Computed values

Task: estimate the DFT (LDA) result for rubidium calcium fluoride (RbCaF₃) [P4/mbm, #127] (remark: without LO-TO splitting).
Answer: maximum zone-center phonon frequency (no LO-TO splitting) 473 cm-1

Task: estimate the HISS result for the (100) PdCu₈ surface [I4/mmm, #139] (film thickness 3.8 Å) (remark: doubtful: it includes the strain energy of another functional's geometry).
Answer: surface energy γ 1.49 J/m^2

Q: What does BEEF-vdW give for a (10-11) film of PtAg (about 9 Å thick ({20-21} on the underlying hexagonal axes), with Au for the outermost Ag)?
A: The density of states within about 0.2 eV of the Fermi energy is 0.844 states/eV per atom.

Task: estimate the DFT (r2SCAN) result for a neutral Se interstitial (Seᵢ) in Y₈P₃Se₄S [R3̄m, #166] (32-atom host supercell).
Answer: largest atomic shift in the host crystal 0.510 Å

Task: estimate the PET-OMat-S (machine-learned potential) result for a neutral Ta vacancy in Ta2Rh3Ni3 [Pmmm] (32-atom cell, from the pure elements).
Answer: defect formation enthalpy ΔHf 3.47 eV

Q: What does rVV10 give for Ta-site Pd (Pd_{Ta}) (site 1 of 3) in 4Ha-tantalum diselenide (1-in-16 replacement) (remark: doubtful: the cells may differ in a second way, such as a distortion that only some of them made, so their differences needn't come from the stated change)?
A: The density of states within about 0.4 eV of the Fermi energy is 0.606 states/eV per atom.

Task: estimate the DFT (r2SCAN) result for Ag₂Al₂STe₃ [C2, #5].
Answer: lattice parameter a 12.99 Å, b-axis length 6.283 Å and unit-cell edge length c 6.157 Å

Q: What does hybrid DFT (HSE06) give for a neutral vacant Cl site (Va_{Cl}) in BaPbCl₄ [P4/mmm, #123] (pure-element reservoirs, 24-atom supercell) (remark: doubtful: it includes the strain energy of another functional's geometry)?
A: The defect formation enthalpy ΔHf is 3.63 eV.

Q: What does DFT-PBEsol give for C-site N (N_{C}) in Ta₂AlC MAX phase [P6₃/mmc, #194] (1-in-8 replacement)?
A: The density of states within about 0.4 eV of the Fermi energy is 0.322 states/eV per atom.

Task: estimate the r2SCAN+rVV10 result for a neutral vacant Mn site (Va_{Mn}) in HfMnPd₆ [P4/mmm, #123] (32-atom host supercell).
Answer: density of states within about 0.4 eV of the Fermi energy 0.712 states/eV per atom, spin polarization around the Fermi energy -1.53 %, total spin moment per cell 13.97 μ_B and max. atomic spin moment ms 4.332 μ_B

Task: estimate the hybrid DFT (HSE06) result for Au-site Cd (Cd_{Au}) in AuAg₂Sn [I4̄m2, #119] (1-in-8 replacement) (remark: doubtful).
Answer: substitution energy 0.52 eV

Q: What does DFT-PBEsol give for Se-site Br (Br_{Se}) (next to 2 Ge and 1 Sn) in a sheet of ordered Sn₀.₅Ge₀.₅Se (1-in-16 replacement) (remark: doubtful: the result may have an error that comes from the set-up or the analysis)?
A: The average distance from the dopant site to its 3 nearest neighbors is 2.921 Å.